Simulation summary

β-Si3N4 [P63/m], Ti_{Si}, charge -1, spin 1/2, about Cs symmetry, nucleus: N with 2 Si at 1.67 to 1.68 Å and 1 Ti at 1.93 Å, 1.93 Å from the atom with the most spin, mean of 2 alike by DD-PBE0 on HSE06 geometries -> isotropic ¹⁴N hfcc -4.06 MHz, ¹⁴N anisotropic hyperfine constant b (A∥ = a + 2b) -0.66 MHz, ¹⁴N nuclear quadrupole coupling constant 1.30 MHz, N↑ − N↓ in the atom's Voronoi cell 0.015 electrons
GaN, Mn_{Ga}, charge -1, spin 5/2, about C3v symmetry, nucleus: N with 3 Ga at 1.90 to 1.91 Å and 1 Mn at 2.08 Å, 2.08 Å from the atom with the most spin by hybrid DFT (HSE06) -> isotropic ¹⁴N hfcc 1.19 MHz, ¹⁴N anisotropic hyperfine constant b (A∥ = a + 2b) 0.31 MHz, ¹⁴N nuclear quadrupole coupling constant -1.53 MHz, asymmetry parameter η 0.00, N↑ − N↓ in the atom's Voronoi cell 0.064 electrons, PAW-sphere s spin population of the atom 0.002 electrons
AlN, Al_{i}, charge +2, spin 1/2, about C3v symmetry, nucleus: N with 4 Al at 1.87 to 1.89 Å, 5.7 Å from the atom with the most spin, mean of 3 alike by DD-PBE0 on HSE06 geometries (remark: this charge is never the stable one; rough, as it's sensitive to the k-mesh) -> isotropic ¹⁴N hfcc 4.02 MHz, ¹⁴N anisotropic hyperfine constant b (A∥ = a + 2b) 0.27 MHz
sinoite (Si2N2O), Cu_{Si}, charge 0, spin 3/2, about C1 symmetry, nucleus: N with 2 Si at 1.71 Å and 1 Cu at 1.88 Å, 1.88 Å from the atom with the most spin by hybrid DFT (HSE06) -> isotropic ¹⁴N hfcc 14.4 MHz, ¹⁴N anisotropic hyperfine constant b (A∥ = a + 2b) 5.54 MHz, ¹⁴N nuclear quadrupole coupling constant 2.05 MHz, asymmetry parameter η 0.80, N↑ − N↓ in the atom's Voronoi cell 0.436 electrons, PAW-sphere s spin population of the atom 0.020 electrons